Compound  Case  Method  Remark  Transition-state energy relative to that on the clean surface, both referenced to the gas phase [eV]
reaction Co(EtCp)2* → Co(cyclo[C(CHCH3)CHCHCHCH])(EtCp)* + H* on Si-terminated CoSi2(111) precovered with 6.1 Co per nm²  slab area 1.49 × 10⁻¹⁴ cm² per cell  rev-vdW-DF2  this method missed its lab check on clean surfaces' barriers; it binds differently on the clean surface  -1.14
the reaction Mo((CH3)3CN)2(N(CH3)2)2* → Mo((CH3)3CN)(N(CH3)2)2* + (CH3)3CN* on Mo(110) precovered with 14.3 Zn per nm²  1.75 nm² cell  optB88-vdW//rev-vdW-DF2  the same calculation in rev-vdW-DF2 missed its lab check on clean surfaces' barriers; it binds differently on the clean surface  4.90
reaction Ru(chd)(CO)3* → Ru(chd)(CO)2* + CO* on Ru(10-15) precovered with 5.9 CO per nm²  1.69 nm² cell, chd: 1,3-cyclohexadiene  r2SCAN+rVV10//rev-vdW-DF2  the same calculation in rev-vdW-DF2 missed its lab check on clean surfaces' barriers; the clean surface was searched harder than the layer; it binds differently on the clean surface  0.39
reaction Si₂Cl₆* → SiCl₂SiCl₃* + Cl* on Ni-terminated δ-Ni₂Si(100) (b < a < c) with 22.9 Ni per nm² preadsorbed  slab area 1.05 × 10⁻¹⁴ cm² per cell  RPBE//rev-vdW-DF2  the saddle is mainly another motion than the bond's breaking; the clean surface's value is doubtful  -0.09
reaction Si₃H₈* → SiH₃SiH₂* + SiH₃* on the Ru/Si termination of CsCl-type RuSi(110) precovered by Si at 14.4 per nm²  slab area 0.97 × 10⁻¹⁴ cm² per cell  RPBE//rev-vdW-DF2  the clean surface was searched harder than the layer; it binds differently on the clean surface  2.85
H₂O₂* decomposition to 2 OH* on the (111) surface of rhodium already carrying 1.9 cyclopentadienyl (Cp) groups per square nanometer  slab area 1.57 × 10⁻¹⁴ cm² per cell  rev-vdW-DF2  this method missed its lab check on clean surfaces' barriers; the clean surface's value is doubtful; the clean surface's cell may differ in width  -0.10
the reaction Ir(C2H4)2(acac)* → Ir(C2H4)2* + acac* on Ir(111) precovered with 2.5 acac per nm²  1.61 nm² cell, acac: acetylacetonate  rev-vdW-DF2  this method missed its lab check on clean surfaces' barriers; the barrier may be far too high, as the path may not begin at the reactant's lowest pose; it binds differently on the clean surface  2.60
dissociation of adsorbed RhCl(CO)₂ into adsorbed RhCl(CO) and CO on mixed Al/Rh-terminated RhAl(110) precovered with 15.8 aluminum atoms per nm²  slab area 1.01 × 10⁻¹⁴ cm² per cell  optB88-vdW//rev-vdW-DF2  the same calculation in rev-vdW-DF2 missed its lab check on clean surfaces' barriers; the barrier may be far too high, as the path may not begin at the reactant's lowest pose; the saddle has no imaginary mode on a rigid slab; the surface itself rearranges; the clean surface's value is doubtful  -0.61
Si₃H₈* → SiH₃SiHSiH₃* + H* step on a CoSi(100) slab with Co/Si termination and 0.6 iPr-dad per nm² already adsorbed  1.56 nm² cell, iPr-dad: 1,4-diisopropyl-1,4-diazabutadiene  optB88-vdW//rev-vdW-DF2  the same calculation in rev-vdW-DF2 missed its lab check on clean surfaces' barriers; the clean surface's value is doubtful; the clean surface's cell may differ in width  -0.07
dissociation of adsorbed Ni(CH₂CHCH₂)₂ into adsorbed Ni(CH₂CHCH₂)(CH₂CHCH) and H on CH₃-precovered Ni/Si-terminated NiSi(111) (5.2 CH₃/nm²)  slab area 1.16 × 10⁻¹⁴ cm² per cell  optB88-vdW//rev-vdW-DF2  the same calculation in rev-vdW-DF2 missed its lab check on clean surfaces' barriers; the surface itself rearranges; the layer rearranges into a higher form than its reference, and a lower one may exist; it binds differently on the clean surface  3.01
the reaction Al(CH3)Cl* → AlCl* + CH3* on Al-terminated Al3Ta(110) precovered with 9.3 C per nm²  1.4 nm² cell  rev-vdW-DF2  this method missed its lab check on clean surfaces' barriers; the layer has a lower arrangement that the search missed; the surface itself rearranges; the search may have missed a lower arrangement of the layer; may include a further rebuilding of the surface; the clean surface was searched harder than the layer; only an estimate, as no saddle converged  -1.48
reaction SiH3CH3* → CH3* + SiH3* on Si-terminated NbSi2(10-12) precovered with 7.8 CH3 per nm²  slab area 1.53 × 10⁻¹⁴ cm² per cell  RPBE//rev-vdW-DF2  the barrier may be far too high, as the path may not begin at the reactant's lowest pose; the surface itself rearranges; the layer rearranges into a higher form than its reference, and a lower one may exist; may include a further rebuilding of the surface; the clean surface was searched harder than the layer; only an estimate, as no saddle converged; it binds differently on the clean surface  1.29
reaction Ti(N(CH3)2)2Cl2* → Ti(N(CH3)2)2Cl* + Cl* on Al-terminated Al3Ti(110) precovered with 17.9 Ti per nm²  slab area 1.4 × 10⁻¹⁴ cm² per cell  RPBE//rev-vdW-DF2  the surface itself rearranges; the program warned about an electronic state; the layer rearranges into a lower form than its reference; the top lies below the separated reactants or products  -3.51
SiH₂I₂* → SiH₂I* + I* on tetragonal MoSi₂(112), Si-terminated, 2.4 (CH₃)₃CN nm⁻² precoverage  slab area 1.65 × 10⁻¹⁴ cm² per cell  rev-vdW-DF2  this method missed its lab check on clean surfaces' barriers; the clean surface's cell may differ in width  0.51
reaction NiCp(NO)* → Ni(NO)* + (Cp)* on Al/Ni-terminated NiAl(110) precovered with 22.4 Ni per nm²  slab area 0.94 × 10⁻¹⁴ cm² per cell  optB88-vdW//rev-vdW-DF2  the same calculation in rev-vdW-DF2 missed its lab check on clean surfaces' barriers; the surface itself rearranges; the layer rearranges into a higher form than its reference, and a lower one may exist; the clean surface was searched harder than the layer; only an estimate, as no saddle converged; it binds differently on the clean surface  -2.69
SiHCl₃(a) → SiCl₃(a) + H(a) on Si-terminated Mo₃Si(110) predosed to a coverage of 7.4 Br atoms/nm²  slab area 1.35 × 10⁻¹⁴ cm² per cell  r2SCAN+rVV10//rev-vdW-DF2  the same calculation in rev-vdW-DF2 missed its lab check on clean surfaces' barriers; the layer rearranges into a higher form than its reference, and a lower one may exist; DFT didn't follow the whole path; it binds differently on the clean surface; the clean surface's value is doubtful  1.53
reaction Ti(CH3)2Cp2* → Ti(cyclo[CCHCHCHCH])(CH3)2(Cp)* + H* on Si-terminated C54-TiSi2(111) precovered with 5.5 I per nm²  slab area 1.82 × 10⁻¹⁴ cm² per cell  RPBE//rev-vdW-DF2  the surface itself rearranges; the layer rearranges into a higher form than its reference, and a lower one may exist; the clean surface was searched harder than the layer  1.43
decomposition of AlCl₃* to AlCl₂* + Cl* over Al/Sc-terminated Al₃Sc(111) in the presence of preadsorbed atomic bromine (7.7 atoms/nm²)  slab area 1.16 × 10⁻¹⁴ cm² per cell  optB88-vdW//rev-vdW-DF2  the same calculation in rev-vdW-DF2 missed its lab check on clean surfaces' barriers; the saddle has no imaginary mode on a rigid slab; it binds differently on the clean surface  2.31
reaction Si3H8* → SiH3SiH2SiH2* + H* on Si-terminated PtSi(011) (axes b < a < c) precovered with 4.4 PF3 per nm²  slab area 1.58 × 10⁻¹⁴ cm² per cell  rev-vdW-DF2  this method missed its lab check on clean surfaces' barriers; the layer has a lower arrangement that the search missed; the search may have missed a lower arrangement of the layer; the clean surface was searched harder than the layer; the saddle is mainly another motion than the bond's breaking; it binds differently on the clean surface  0.18
reaction IrCl(CO)3* → Ir(CO)3* + Cl* on Si-terminated IrSi(011) (axes b < a < c) precovered with 7.6 Cl per nm²  slab area 1.57 × 10⁻¹⁴ cm² per cell  r2SCAN+rVV10//rev-vdW-DF2  the same calculation in rev-vdW-DF2 missed its lab check on clean surfaces' barriers; the barrier may be far too high, as the path may not begin at the reactant's lowest pose; the layer rearranges into a higher form than its reference, and a lower one may exist; it binds differently on the clean surface  3.03